{"formula": "V2O(PO4)", "sg": "I41/amd", "xc": "r2SCAN", "bulk modulus B0 [GPa]": 178}
{"formula": "LiY2AlB8", "sg": "Amm2", "xc": "r2SCAN", "shear modulus G [GPa]": 161, "modulus of elasticity [GPa]": 368}
{"formula": "CoFe3Np2", "sg": "P63/mmc", "xc": "r2SCAN", "magnetic moment [μB/atom]": 0.03}
{"formula": "CaB2O4 (calcium metaborate)", "sg": "P63", "case": "window: 770 1250", "xc": "LDA", "ν of the strongest IR band within 770–1250 cm⁻¹ [1/cm]": 916, "integrated molar absorption coefficient of the strongest IR line from 770 to 1250 cm⁻¹ [km/mol per formula unit]": 1240, "volume-normalised total infrared band strength in the range 770–1250 cm⁻¹ [km/mol per Å³]": 78.57, "fraction of the full-spectrum IR intensity in the strongest line between 770 and 1250 cm⁻¹ [%]": 19, "highest Γ-point phonon frequency without LO–TO splitting [1/cm]": 1278}
{"formula": "Al3InAs4", "sg": "P-43m", "xc": "r2SCAN+rVV10", "magnetic moment [μB/atom]": 0.00}
{"formula": "Zn3Tl2S4", "sg": "Ibam", "xc": "r2SCAN+rVV10", "bulk modulus B0 [GPa]": 41}
{"formula": "Pb4CaSe5", "sg": "R-3m", "xc": "perturbation theory (r2SCAN)", "optical dielectric constant (AMSET input)": 12.2}
{"formula": "glaserite-type Mo2NaCs3O8", "case": "gap: G0W0", "xc": "the Bethe-Salpeter equation (on r2SCAN's bands, from G0W0's gap)", "computed lowest dipole-allowed excitonic transition energy (using the G_0W_0 gap) [eV]": 4.92}
{"formula": "Y4As3Se", "sg": "I4/mmm", "xc": "r2SCAN", "transport spin polarization (negative if minority spins dominate) [%]": 0.00, "minimum plasma frequency over all directions [eV]": 3.67, "highest Drude plasma frequency along any direction [eV]": 3.88, "ρλ figure of merit [10⁻¹⁶ Ω m²]": 27.6, "minimum ρλ over the transport axes [10⁻¹⁶ Ω m²]": 26.4, "ρ × λ (worst-case axis) [10⁻¹⁶ Ω m²]": 30.4}
{"formula": "(11-21) Al3Zr5C surface", "sg": "P63/mcm", "xc": "r2SCAN", "γ_surf [J m⁻²]": 1.95}
{"formula": "LaPSe3", "sg": "P21/m", "xc": "r2SCANh", "computed band gap [eV]": 1.95}
{"formula": "V3BC2", "sg": "Cmcm", "case": "spin-orbit: if heavy", "xc": "isotropic Eliashberg theory in r2SCAN", "superconducting critical temperature Tc from the isotropic Eliashberg equations [K]": 2.1}
{"formula": "Sn3GeSe4", "sg": "Pm", "case": "temperature: 900, bands: hse06, carriers: electrons, doping: 19", "xc": "AMSET without the carriers' screening of phonons (r2SCAN's bands fitted to HSE06's, with spin-orbit coupling)", "AMSET thermopower at n = 10¹⁹ cm⁻³ and T = 900 K [μV/K]": -392, "maximum n-type power factor at 900 K (AMSET) [μW/(cm K²)]": 39.9, "peak n-type thermoelectric power factor S²σ at 900 K along the most favorable axis, from AMSET [μW/(cm K²)]": 70.7, "AMSET n-type PF_best/PF_worst at 900 K and the optimal doping for the best axis": 3.5, "maximum figure of merit zT under electron doping at 900 K using an assumed lattice thermal conductivity": 1.31}
{"formula": "(1 0 1) LiGeNbO5 surface", "sg": "Pnma", "xc": "r2SCAN+rVV10", "γ_surf [J m⁻²]": 1.25}
{"formula": "WPt", "sg": "Pmma", "xc": "r2SCAN+rVV10", "ΔEf [eV per atom]": -0.25}
{"formula": "(10-10) ZnBe3V2 surface", "sg": "P63/mmc", "xc": "PBEsol", "γ_surf [J m⁻²]": 2.80}
{"formula": "Ag3VO4", "sg": "C2/c", "xc": "r2SCAN+U", "computed band gap [eV]": 1.17}
{"formula": "BiSnCs", "sg": "Cmc21", "xc": "r2SCAN", "computed band gap [eV]": 0.73}
{"formula": "GaMg6Ge2", "sg": "P-62m", "xc": "r2SCAN", "mass per unit volume [g cm⁻³]": 3.34, "energy relative to competing phases [meV/atom]": 81, "atomization energy per atom [eV per atom]": 2.52, "density of states at the Fermi level [per eV per atom]": 0.21}
{"formula": "(0 5 1) Al2GaZn4Au3Li10As10 surface", "sg": "C222", "xc": "r2SCAN", "γ_surf [J m⁻²]": 0.55}
{"formula": "Al3Hf3C5", "sg": "P63/mmc", "xc": "r2SCAN", "ΔEf [eV per atom]": -0.72}
{"formula": "ScCo3O6", "sg": "C2/m", "xc": "r2SCAN", "mass per unit volume [g cm⁻³]": 5.33, "energy relative to competing phases [meV/atom]": 37, "atomization energy per atom [eV per atom]": 5.45}
{"formula": "Ta2InSe4", "sg": "R-3m", "xc": "r2SCAN", "remark": "the magnetic order is undecided", "magnetic moment [μB/atom]": 0.05}
{"formula": "Sn2ZnCdGeTe5", "sg": "R3m", "xc": "r2SCANh", "magnetic moment [μB/atom]": 0.00}